Task: estimate the HSE06 result for Sr3Al3Ge2SbO14 (P321).
Answer: computed largest spacing between adjacent energy levels near the Fermi level 5.469 eV and computed electronic gap between occupied and empty levels 5.469 eV

Task: estimate the r2SCAN result for K substituting for Na (K_Na) in NaAgF4 (Fmmm) (1/4 substitution).
Answer: length of lattice vector a 7.882 angstrom, b lattice parameter 7.897 angstrom, length of lattice vector c 10.67 angstrom, mean distance between the dopant and its 8 nearest neighbours 2.597 angstrom and relative variation of the volume per atom 6.268 %

Q: What does r²SCAN0 give for P substituting for O (P_O) (site 3 of 4) in Ba2ZnO3 (C2/c) (1/12 substitution) (remark: doubtful)?
A: The computed largest spacing between adjacent energy levels near the Fermi level is 2.191 eV.

Q: What does r2SCAN give for the (100) surface of YPt2GaGe (P4/nmm) (4.1 Å film)?
A: The surface formation energy is 1.17 J/m2.

Q: What does r2SCAN give for Ba2NiP (R3m)?
A: The length of lattice vector a is 4.181 angstrom and the length of lattice vector c is 26.16 angstrom.

Task: estimate the vdW-DF2 result for C54 TiGe2 (Fddd).
Answer: electronic DOS in a window of about ±0.4 eV centered on the Fermi energy 0.399 states/eV per atom

Task: estimate the PBEsol result for VMo3(110) (Fm-3m) (t_film = 8.7 Å) (remark: doubtful).
Answer: electronic DOS in a window of about ±0.2 eV centered on the Fermi energy 0.794 states/eV per atom

Q: What does MACE-MPA-0 (machine-learned potential) give for YAl(001) (Cmcm) (t_film = 4.4 Å)?
A: The surface formation energy is 1.12 J/m2.

Task: estimate the MACE-MPA-0 (machine-learned potential) result for CsHSe (P21/m).
Answer: E_form -0.76 eV/atom
Measurements on CsHSe (Pm-3m) find a formation enthalpy of -36.7 kcal/mol (298 K).

Task: estimate the HSE06 result for Ni substituting for Ru (Ni_Ru) (next to 6 Ru and 8 Ti) in ScTi2Ru3 (P4/mmm) (1/12 substitution).
Answer: substitution energy E_sub 1.04 eV

Task: estimate the rev-vdW-DF2 result for HfTiTa2Pt2S12 (P1) (remark: doubtful: it relaxed to a cell whose proportions differ from the given one's by over 8%).
Answer: E_form -1.03 eV/atom

Q: What does PET-MAD-S 1.6 (machine-learned potential) give for HfNb2N(100) (P4/nmm) (t_film = 8.1 Å)?
A: The surface formation energy is 2.65 J/m2.

Task: estimate the HSE06 result for As substituting for Te (As_Te) in KHgTlTe (F-43m) (1/8 substitution).
Answer: total magnetization of the cell 1 μ_B and largest local magnetic moment (spin contribution) 0.260 μ_B

Task: estimate the PBEsol result for IrGe(110) (Pnma) (t_film = 6.0 Å).
Answer: electronic DOS in a window of about ±0.2 eV centered on the Fermi energy 0.491 states/eV per atom

Task: estimate the HISS result for Ta2PdAl3(10-10) (P63/mmc) (t_film = 13.4 Å).
Answer: computed electronic band gap 0.00 eV

Q: What does HSE06 give for Hg substituting for Ag (Hg_Ag) (3-fold site) in Ag2BiO3 (Pnn2) (1/8 substitution) (remark: doubtful: a missing or small moment may come from starting with too little spin, or none)?
A: The substitution energy E_sub is 0.38 eV.

Task: estimate the r2SCAN result for Sc substituting for Hf in Hf2PdCu (P4/mmm) (1 in 16).
Answer: length of lattice vector a 3.266 angstrom, length of lattice vector c 6.512 angstrom, mean distance between the dopant and its 14 nearest neighbours 3.025 angstrom and relative variation of the volume per atom 0.041 %

Q: What does r²SCAN+SOC give for a neutral Ga vacancy defect (Vac_Ga) (3-fold site) in La2Cu3Ga6 (P31m) (33-atom host supercell)?
A: The electronic DOS in a window of about ±0.4 eV centered on the Fermi energy is 0.486 states/eV per atom.

Task: estimate the AM05 result for Pb substituting for Ge (Pb_Ge) in GeCu2O4 (C2/c) (1/4 substitution).
Answer: computed electronic gap between occupied and empty levels 0.000 eV

Q: What does r²SCAN+D3(BJ) give for Sb substituting for N (site 2 of 6) in InAlN2 (Cm) (1 in 16)?
A: The computed electronic gap between occupied and empty levels is 0.000 eV.

Task: estimate the HSE06 result for rock-salt InSe (Fm-3m).
Answer: computed electronic band gap 0.00 eV
Measurements on InSe (hexagonal) find a band gap of 1.32 eV (30 K).

Q: What does MACE-MPA-0 (machine-learned potential) give for NbW2Ge2Si4 (I4mm)?
A: The E_form is -0.28 eV/atom.

Q: What does PBEsol give for PuCu2Si2(100) (I4/mmm) (t_film = 5.9 Å) (remark: not the ground state)?
A: The total magnetic moment per atom is 1.11 Bohr magnetons per atom.

Q: What does r2SCAN give for Pt substituting for Cu (Pt_Cu) in TiCu2Al (P63/mmc) (1/16 substitution)?
A: The electronic DOS in a window of about ±0.4 eV centered on the Fermi energy is 0.438 states/eV per atom.